Simulation summary

Within r²SCAN, calibrated, Be2CsSbF8 (P-3, no. 147) is found to have an isomer shift δ(¹²¹Sb) of -13.27 mm/s.

LiRb2SbF6 (Fm-3m, no. 225) was studied in r²SCAN, calibrated, where its isomer shift δ(¹²¹Sb) equals -12.44 mm/s.